Task: estimate the rev-vdW-DF2 result for the band of the O-H stretch of hydrogen-bonded OH bonded to two Hf (the lower in wavenumber of 2 such; one mode per cell) at the reacting site after the step O-H* + (O)2HfCl2* → (O)3HfCl* + HCl (earlier: HfCl4 binds at O-H and loses Cl as HCl, then the grafted group loses Cl as HCl to another O-H; one surface proton had also moved) on hydroxylated monoclinic HfO2(001), with 7.6 bridging OH per nm² (1.1 nm² cell) (remark: not checked against measurements; the product may have lower forms).
Answer: IR intensity per cell with the field normal to the surface 2.8 km/mol

Task: estimate the PBEsol result for the band of the rock of CH3 bonded to Si (mixed with the torsion of OH bonded to Si; the 2nd highest in wavenumber of 3 such; one mode per cell) at the reacting site after the step O-H* + SiMe3(OMe) → O-SiMe2(OMe)* + CH4 on SiO2 (amorphous, surface OH: 4.1 nm⁻²) (1.5 nm² per periodic cell) (remark: not checked against measurements; one small patch, and a learned potential made the glass; the product may have lower forms; rough, from few k-points).
Answer: IIR per cell (in-plane, x + y) 2.4 km/mol

Task: estimate the rev-vdW-DF2 result for the band of the Mo-O stretch of O bonded to Mo (the lower in wavenumber of 2 such; one mode per cell) at the reacting site after the step O-H* + O-MoO2Cl* → (O)2MoO2* + HCl (earlier: MoO2Cl2 binds at O-H and loses Cl as HCl) on InGaZnO4 (amorphous, surface OH: 6.9 nm⁻²) (1.2 nm² per periodic cell) (remark: not checked against measurements; one small patch, and a learned potential made the glass; the product may have lower forms).
Answer: IR intensity per cell with the field normal to the surface 69 km/mol

Task: estimate the PBEsol result for the band of the N-H stretch of hydrogen-bonded NH bonded to two Si (one mode per cell) at the reacting site after the step O-H* + Hf(NMe2)4 → O-Hf(NMe2)3* + HNMe2 on β-Si3N4(0001) surface terminated with 6.0 OH and 6.0 NH per nm² (1.5 nm² per periodic cell) (remark: not checked against measurements; the product may have lower forms).
Answer: IR intensity per cell with the field normal to the surface 59 km/mol

Q: What does PBEsol give for the band of the antisymmetric C-H stretch of CH3 bonded to three Ru (4 modes per cell) at the reacting site before the step AlMe2* → AlMe* + Me* (earlier: AlMe3 monomer dissociates at its bond to Me) on clean Ru(0001) (1.0 nm² per periodic cell) (remark: not checked against measurements; one Me had left the Al atom beforehand, which the equation doesn't show; other bonds also changed, which the equation doesn't show)?
A: The IR intensity per cell with the field normal to the surface is 0.1 km/mol.

Task: estimate the r²SCAN+rVV10 result for the band of the scissor of SiH2 bonded to Cl and Ge (one mode per cell) at the reacting site before the step SiH2Cl* → SiH* + HCl(g) (at two bonded surface atoms (Ge-SiH2Cl and Ge-H)) on otherwise H-terminated Si(110) (1.3 nm² per periodic cell) (remark: not checked against measurements).
Answer: IR intensity per cell with the field normal to the surface 4.2 km/mol